DFT results

With optB88-vdW//r2SCAN+rVV10, we obtain for the reaction Ru(EtCp)2 → C14H17Ru* + H* (by C-H scission; Ru(EtCp)2 = bis(ethylcyclopentadienyl)ruthenium) at a full inhibitor layer of aniline (bound by aniline → C6H6N* + ½ H2; 3.3 per nm²) on bare Ru(10-10) (0.92 nm² cell) (remark: not checked against measurements; its electronic state is in doubt; r2SCAN+rVV10's magnetism here may be an artefact; the inhibitors move aside, over an unknown barrier) an E_TS relative to the separated reactants of 0.90 eV, a transition-state energy difference between the inhibited and uninhibited surfaces (inhibited − uninhibited, each at its best site) of 4.04 eV and a ΔE_r for forming the adsorbed products from the non-interacting reactants of 0.53 eV.

Calculations on the reaction Ru(EtCp)(NC4H4) → Ru(NC4H4)* + EtCp* (Ru(EtCp)(NC4H4) = (ethylcyclopentadienyl)(pyrrolyl)ruthenium) on TiN (100), bare (A = 1.16 nm² per cell) with optB88-vdW//r2SCAN+rVV10 (remark: r2SCAN+rVV10 missed its lab check on barriers; a lower, reacted state exists; crowded by its periodic images) yield an activation barrier from the adsorbed state of 1.56 eV.

Calculations on the reaction [C4H9S]* + HfCl4 → Cl* + [C4H9S]HfCl3 at a full inhibitor layer of butanethiol (bound by BuSH + NH2* → C4H9S* + NH3; 3.8 per nm²) on monoclinic HfO2(001) after amination to coverages of 3.8 nm⁻² bridging NH2 and 3.8 nm⁻² bridging OH (A = 1.06 nm² per cell) with rev-vdW-DF2//r2SCAN+rVV10 (remark: not checked against measurements; in the adsorbed product the ligand only bridges to the surface; the slab has a lower form) yield a ΔE_r for forming the adsorbed products from the non-interacting reactants of 0.45 eV.

With transition-state theory on r2SCAN+rVV10, we obtain for the reaction O-[C3H9Si]* + Cu(dmap)2 → O-Cu(dmap)* + [C3H9Si]dmap (Cu(dmap)2 = bis(1-dimethylamino-2-propoxo)copper) at a full inhibitor layer of (dimethylamino)trimethylsilane (bound by SiMe3(NMe2) + H* → SiC3H9* + C2H7N; 2.8 per nm²), less one molecule per cell, on amorphous SiO2 with 4.1 OH per 100 Å² of surface (cell footprint 1.45 nm², gas pressure set to 10 Pa) (remark: not checked against measurements; an unconfirmed saddle; one patch of a glass that a learned potential made; the slab has a lower form; with estimated vibrations) a log₁₀ of the Arrhenius prefactor for the surface reaction starting from the adsorbed state, in s⁻¹, at 250 °C of 11.9 and a log10 of the rate constant from the adsorbed state in s⁻¹ at 250 °C of -8.4.

With r2SCAN+rVV10, we obtain for HfCl4 adsorbed on a full inhibitor layer of (dimethylamino)dimethyl(3,3,3-trifluoropropyl)silane (bound by SiMe2(C2H4CF3)(NMe2) → SiC6H13NF3* + CH3*; 1.3 per nm²) on bare W(110) slab (A = 1.48 nm² per cell) (remark: the inhibitors move aside, over an unknown barrier) a minimum interatomic distance between Cl of the adsorbed molecule and W of the substrate surface of 2.57 Å, a minimum interatomic distance between Hf of the adsorbed molecule and W of the substrate surface of 2.82 Å, a Δz of the precursor's Hf from the undisturbed layer's top heavy atom, positive above it of -4.5 Å and a net molecular charge in the adsorbed state (Bader partitioning) of -0.65 e.